First-principles data

rev-vdW-DF2//r2SCAN+rVV10 predicts that the reaction Al(acnac)3* → Al vacancy + Al(acnac)3(g) (acnac = 4-iminopent-2-en-2-olate) at a top Al atom (originally bonded to 6 F) on α-AlF3(01-12) at its sixfold site (1.92 nm² cell) (remark: not checked against measurements; a state may be metastable; crowded by its periodic images) has a desorption energy of the volatile etch product of 3.32 eV. r2SCAN+rVV10 gives the reaction Cu(PMe3)* + Cl* → Cu vacancy + CuCl(PMe3)(g) at a top Cu atom (originally bonded to 3 Cl) on CuCl(110) (1.60 nm² cell) (remark: not checked against measurements; the whole slab distorted, so it may not be the real surface) a desorption energy of the volatile etch product of 2.02 eV. r2SCAN+rVV10 predicts that the reaction Hf(NMe2)2* + 2 F* → Hf vacancy + HfF2(NMe2)2(g) at a top Hf atom (originally bonded to 6 F; already out on the surface, 6.3 Å from its lattice site) on surface-fluorinated monoclinic HfO2(-111) (F coverage: 18.3 atoms/nm²) (rebuilt surface structure, A_cell = 1.31 nm²) (remark: not checked against measurements; includes a rearrangement of the surface; the surface has many rebuilt forms, and lower ones may exist; the surface is metastable, as it has a lower form) has a desorption energy of the volatile etch product of 3.10 eV. HSE06-D3(BJ)//r2SCAN+rVV10 gives the reaction Ga(Me2amd)3* → Ga vacancy + Ga(Me2amd)3(g) (Me2amd = N,N'-dimethylacetamidinate) at a top Ga atom (originally bonded to 6 F) on GaF3(01-12) (6-fold coordinated site) (2.01 nm² slab cell) (remark: not checked against measurements; a state may be metastable) a desorption energy of the volatile etch product of 4.11 eV.